| Compound | Symmetry | Case | Functional | Remark | Result |
|---|---|---|---|---|---|
| Mg-substituted polar orthorhombic HfO<sub>2</sub> with Mg on 6.25% of cation sites and 3.12% of the O sites vacant to compensate it | - | (001) film, +2% biaxial strain, Hf<sub>30</sub>Mg<sub>2</sub>O<sub>62</sub> SQS cell, single domain, axis 1 = long axis, axis 3 ∥ P (fluorite reference) | DFT-r2SCAN | not checked against measurements | piezoelectric modulus d<sub>33</sub>,f of a laterally clamped film along the surface normal -3.78 pm/V |
| gaseous BF3(NCMe)⁺ | - | doublet, in loosely held pieces, cation of: (acetonitrile)trifluoroboron | ωB97X-D3(BJ) | - | zero-point energy 1.525 eV |
| the reaction CCHCC* → CHC* + C2* on Co(0001) | - | - | optB88-vdW//rev-vdW-DF2 | the same calculation in rev-vdW-DF2 missed its lab check | forward activation barrier from the adsorbed reactant 1.20 eV |
| WSi2 | I4/mmm | Ti on Si's site | DFT-r2SCAN | - | Bader charge on Ti 1.33 e; atomic magnetic moment of titanium 0.0 μB; V<sub>rel</sub> 5.6 Å3; nearest Ti–Si separation 2.60 Å; nearest Ti–W separation 2.63 Å |